{"formula": "rutile GeO2", "sg": "P42/mnm", "case": "Al on Ge's site next to Si on Ge's site, in its lowest form at each charge", "xc": "DD-r²SCAN", "remark": "its two charges lie on unlike sites or axes; not checked against measurements", "transition level above valence band (0/-1) [eV]": 1.02, "pressure coefficient of the transition level's height above the valence band (0/-1) [meV/GPa]": -6, "pressure coefficient of the transition level's depth below the conduction band (0/-1) [meV/GPa]": 58}
{"formula": "4H-silicon carbide", "case": "As interstitial (As_i)", "xc": "HSE06", "remark": "a lower state may be missing; the guest may have taken a host atom's site; the host's gap may be too narrow; this method missed its lab check", "transition level above valence band (+2/+1) [eV]": 1.08, "transition level below conduction band (+2/+1) [eV]": 2.05, "transition level above valence band (+1/0) [eV]": 2.23, "transition level below conduction band (+1/0) [eV]": 0.91, "transition level below conduction band (0/-1) [eV]": 0.61}
{"formula": "N on O's site in amorphous Ga-Zn oxide (Ga:Zn = 2:1)", "case": "at an O site originally bonded to Ga at 1.83 Å, Ga at 1.84 Å, Zn at 2.02 Å", "xc": "r2SCAN", "remark": "a learned potential made the glass; not checked against measurements, and a related check on crystals missed; one site in one model", "transition level above valence band (+1/-1) [eV]": 0.82}
{"formula": "Ga7AlAs8", "sg": "F-43m, no. 216", "case": "W interstitial (W_i), ordered alloy", "xc": "HSE06", "remark": "a lower state may be missing; spin-orbit coupling matters here, and is left out; less sure for a partly filled d or f shell; this method missed its lab check", "transition level above valence band (+2/+1) [eV]": 0.44, "transition level below conduction band (+2/+1) [eV]": 1.04, "transition level above valence band (+1/0) [eV]": 0.91, "transition level below conduction band (+1/0) [eV]": 0.57}
{"formula": "Al4Sb3As", "sg": "P-43m, no. 215", "case": "C interstitial (C_i), ordered alloy", "xc": "DD-RSH-CAM", "remark": "a lower state may be missing; spin-orbit coupling matters here, and is left out; this method missed its lab check", "transition level above valence band (+1/0) [eV]": 0.35, "transition level below conduction band (+1/0) [eV]": 1.13, "transition level above valence band (0/-1) [eV]": 0.88, "transition level below conduction band (0/-1) [eV]": 0.59, "transition level above valence band (-1/-2) [eV]": 1.14, "transition level below conduction band (-1/-2) [eV]": 0.33}
{"formula": "Mg substituting for Mo in free-standing monolayer 2H-MoSe2", "xc": "rev-vdW-DF2", "remark": "such values missed their lab check", "transition level above valence band (+1/0) [eV]": -0.03, "transition level below conduction band (+1/0) [eV]": 1.52, "transition level relative to the vacuum level (+1/0) [eV]": -5.56, "transition level above valence band (0/-1) [eV]": 0.73, "transition level below conduction band (0/-1) [eV]": 0.77, "transition level relative to the vacuum level (0/-1) [eV]": -4.81}
{"formula": "Al7BN8", "sg": "Cm, no. 8", "case": "substitutional Ca on the B site (Ca_B), ordered alloy", "xc": "HSE06", "remark": "the host's gap may be too narrow; not checked against measurements", "transition level above valence band (+1/0) [eV]": 0.13, "transition level below conduction band (+1/0) [eV]": 4.91, "transition level above valence band (0/-1) [eV]": 0.50, "transition level below conduction band (0/-1) [eV]": 4.54}
{"formula": "cubic yttrium oxide", "case": "substitutional N on the O site (N_O), spin magnetic moments of 1 and 0 μB in charge states +2 and +1, respectively", "xc": "r2SCAN", "remark": "one charge is never the lowest (negative U); the spin is unsure; this method missed its lab check", "transition level above valence band (+2/+1) [eV]": 1.23, "transition level below conduction band (+2/+1) [eV]": 3.44}
{"formula": "β-Si3N4", "sg": "P63/m", "case": "Tc on Si's site, net spin 1 μB at charge -2 and 0 μB at charge -3, in a metastable form at charge -3", "xc": "DD-r²SCAN", "remark": "one charge is never the lowest (negative U); a lower electronic state was found", "transition level above valence band (-2/-3) [eV]": 6.41, "transition level below conduction band (-2/-3) [eV]": 0.55}
{"formula": "surplus Co atom in BPSG with three B and two P atoms per 14 Si atoms", "case": "lowest-energy site per supercell, averaged over supercells", "xc": "r²SCAN+rVV10 on r²SCAN geometries", "remark": "not checked against measurements; the glass is a bond-switching model", "transition level above valence band (+2/+1) [eV]": 1.82, "transition level above valence band (+1/0) [eV]": 3.38, "transition level above valence band (0/-1) [eV]": 3.77}
{"formula": "orthorhombic Sb2Se3", "sg": "Pnma", "case": "N on Se's site, on the 4c site with 3 Sb neighbours at a mean 2.87 Å", "xc": "DD-RSH-CAM", "remark": "a charge may not be stable; this method missed its lab check", "transition level above valence band (+4/+2) [eV]": 0.14, "transition level below conduction band (+4/+2) [eV]": 1.23, "transition level above valence band (+2/+1) [eV]": 0.19, "transition level below conduction band (+2/+1) [eV]": 1.18}
{"formula": "MgZnSe2", "sg": "P-4m2, no. 115", "case": "substitutional Re on the Zn site (Re_Zn), ordered alloy", "xc": "DD-RSH-CAM", "remark": "spin-orbit coupling matters here, and is left out; less sure for a partly filled d or f shell", "transition level above valence band (+3/+2) [eV]": 0.44, "transition level below conduction band (+3/+2) [eV]": 3.31, "transition level above valence band (+2/+1) [eV]": 1.03, "transition level below conduction band (+2/+1) [eV]": 2.73, "transition level above valence band (+1/0) [eV]": 1.49, "transition level below conduction band (+1/0) [eV]": 2.26}